DFT results

BaPbLaPO6 [F-43m, no. 216], +3% biaxial strain in the (001) plane
functional: MS2
calculated direct gap E_g,dir: 2.851 eV